{"compound": "gaseous Sn(SiCl3)Cl3⁻", "system": "doublet, anion of: trichloro(trichlorosilyl)tin", "method": "ωB97X-D3(BJ)", "maximum bond angle θ(Cl-Sn-Si) [°]": 162}